- Ti3Al in I4/mmm: HSE06 hybrid DFT calculated band gap 0.0 eV; vs experiment: Ti3Al (P63/mmc): band gap 0 eV (metallic, no gap)
- HgZnSe2 in Pna21, (100) surface, 3.6 Å film: HLE16 calculated band gap 2.2 eV